Calculated properties

r2SCAN ΔSCF on r2SCAN+rVV10 geometries gives a surface Ti atom (bonded to 5 N, and to O of the adsorbate; 0.1 Å above the adsorbate-free surface's top heavy atom) beside reacted SOCl2 (split into OS (on Ti) and 2 × Cl (on Ti)) on bare, unpassivated (100) TiN (surface coverage 0.86 nm⁻²) (remark: its lab check passed, but had no case like this; its calibration, in a metal, may not carry over; other products may be lower) a core-level Ti 2p3/2 binding energy (from the Fermi level, calibrated to one measured line) of 455.38 eV.
r2SCAN ΔSCF on r2SCAN+rVV10 geometries gives a surface Ti atom (bonded to 5 O, and to F of the adsorbate; 0.6 Å below the adsorbate-free surface's top heavy atom) beside reacted SiF4 (split into F3Si (on O and Ti) and F (on Ti)) on bare (101) surface of anatase TiO2 (surface coverage 0.86 nm⁻²) (remark: its lab check passed, but had no case like this; its calibration, in a metal, may not carry over; other products may be lower; less sure, as electrons probably drifted into a level that the hole pulls down; less sure for a transition metal in a compound) a core-level Ti 2p3/2 binding energy (from the vacuum level of the adsorbate-free surface, calibrated to one measured line) of 463.90 eV.
PBEsol ΔSCF on r2SCAN+rVV10 geometries predicts that a Ti atom (bonded to 4 F, and to 3 O of the surface) of intact adsorbed TiF4 on pristine α-Al2O3(0001) (surface coverage 0.73 nm⁻²) (remark: its lab check passed, but had no case like this; partly dissociated, with a bond stretched by over 18%; its calibration, in a metal, may not carry over; less sure, as electrons probably drifted into a level that the hole pulls down; less sure for a transition metal in a compound) has a core-level Ti 2p3/2 binding energy (from the vacuum level of the adsorbate-free surface, calibrated to one measured line) of 463.95 eV.
r2SCAN ΔSCF on r2SCAN+rVV10 geometries predicts that a surface Ti atom (bonded to 9 Ti, and to F, O and 2 C of the adsorbate; 0.1 Å above the adsorbate-free surface's top heavy atom) beside reacted hexafluoroacetylacetone (enol) (split into C5HF4O2 (on Ti), 2 × F (on Ti) and H (on Ti)) on bare Ti(0001) (coverage 0.84 per nm²) (remark: its lab check passed, but had no case like this; other products may be lower) has a core-level Ti 2p3/2 binding energy (from the Fermi level, calibrated to one measured line) of 454.01 eV, a core-level Ti 2p3/2 binding-energy shift (relative to the substrate's own line) of 0.29 eV, an initial-state part of the Ti 2p3/2 shift (relative to the substrate's own line) of 0.47 eV and a final-state (screening) part of the Ti 2p3/2 shift (relative to the substrate's own line) of -0.18 eV.
PBEsol ΔSCF on r2SCAN geometries gives a Ti atom (bonded to 1 O at 1.92 Å and 4 N at 1.99 to 2.33 Å; 2.3 Å from the defect's centre; 0.3 Å outside the electrode's outer plane) at an N vacancy (in the electrode's outer plane) in a stack of TiN(001)/a-SiO2/TiN(001) stack with 1.7 extra O atoms per nm² (remark: atoms' shifts narrowly missed their lab check; one small model of the interface) a core-level Ti 2p3/2 binding energy (from the Fermi level, calibrated to one measured line) of 456.03 eV, a core-level Ti 2p binding-energy shift (relative to the mean line inside the electrode without the defect) of 0.48 eV, an initial-state part of the Ti 2p shift (relative to the mean line inside the electrode without the defect) of 0.52 eV and a final-state (screening) part of the Ti 2p shift (relative to the mean line inside the electrode without the defect) of -0.04 eV.
PBEsol ΔSCF on r2SCAN+rVV10 geometries gives a surface Ti atom (bonded to 8 Si, and to C of the adsorbate; level with the adsorbate-free surface's top heavy atom) beside reacted SiMe3F (split into C3H9Si (on Si and Ti) and F (on Ti)) on bare C54-TiSi2(001) (coverage 0.64 per nm²) (remark: its lab check passed, but had no case like this; the thin slab distorts; the surface is metastable, as it has a lower form; its calibration, in a metal, may not carry over; other products may be lower) a core-level Ti 2p3/2 binding energy (from the Fermi level, calibrated to one measured line) of 453.88 eV.
HSE06 ΔSCF on r2SCAN+rVV10 geometries predicts that a Ti atom (bonded to 4 O, and to O of the surface) of intact adsorbed Ti(OMe)4 on Si(100)-(2×1), with one OH and one H on each dimer, and every OH on the same side of the row (coverage 0.85 per nm²) (remark: its lab check passed, but had no case like this; the surface is metastable, as it has a lower form; its calibration, in a metal, may not carry over; at best metastable, as a reacted form is lower; less sure, as electrons probably drifted into a level that the hole pulls down; less sure for a transition metal in a compound) has a core-level Ti 2p3/2 binding energy (from the vacuum level of the adsorbate-free surface, calibrated to one measured line) of 462.00 eV.
r2SCAN ΔSCF on r2SCAN+rVV10 geometries gives a Ti atom (in Cl3Ti; bonded to 3 Cl, and to 2 O of the surface) of the adsorbed product of the step O-H* + TiCl4 → O-TiCl3* + HCl on hydroxylated bixbyite Y2O3(111) substrate with 3.1 × 10¹⁴ bridging OH groups/cm² (surface coverage 0.52 nm⁻²) (remark: its lab check passed, but had no case like this; its calibration, in a metal, may not carry over; the product may have lower forms; less sure, as electrons probably drifted into a level that the hole pulls down; less sure for a transition metal in a compound) a core-level Ti 2p3/2 binding energy (from the vacuum level of the adsorbate-free surface, calibrated to one measured line) of 460.82 eV.
PBEsol ΔSCF on r2SCAN+rVV10 geometries gives a Ti atom (bonded to 4 I, and to O and 2 Ir of the surface) of intact adsorbed TiI4 on (2×2)-O_fcc/Ir(111) at θ_O = 0.25 (surface coverage 0.98 nm⁻²) (remark: its lab check passed, but had no case like this; its calibration, in a metal, may not carry over; at best metastable, as a reacted form is lower; a bond of the surface opens; less sure for a transition metal in a compound) a core-level Ti 2p3/2 binding energy (from the Fermi level, calibrated to one measured line) of 454.68 eV.
r2SCAN ΔSCF gives a Ti atom (bonded to 3 N at 2.09 to 2.13 Å and 2 O at 2.11 to 2.27 Å; bonded to the added O; in the electrode's outer plane that the polarization points towards) at interstitial O (1.4 Å outside the electrode's outer plane that the polarization points towards) in a stack of orthorhombic Hf0.5Zr0.5O2 between TiN(111) electrodes (remark: atoms' shifts narrowly missed their lab check; one small model of the interface; the stack's own moments are left out) a core-level Ti 2p3/2 binding energy (from the Fermi level, calibrated to one measured line) of 454.73 eV and a core-level Ti 2p binding-energy shift (relative to the mean line inside the electrode without the defect) of -0.39 eV.
r2SCAN ΔSCF on r2SCAN+rVV10 geometries predicts that a Ti atom (bonded to 4 Cl, and to As of the surface) of intact adsorbed TiCl4 on bare GaAs(110) (coverage 0.74 per nm²) (remark: its lab check passed, but had no case like this; its calibration, in a metal, may not carry over; less sure, as electrons probably drifted into a level that the hole pulls down; less sure for a transition metal in a compound) has a core-level Ti 2p3/2 binding energy (from the vacuum level of the adsorbate-free surface, calibrated to one measured line) of 461.20 eV.